When tetragonal KNaInAl (space group I-4m2) is calculated with PBE (remark: doubtful: it includes the strain energy of another functional's geometry), the mixing enthalpy with respect to F-43m Na2InAl and F-43m K2InAl is 23.02 meV per atom.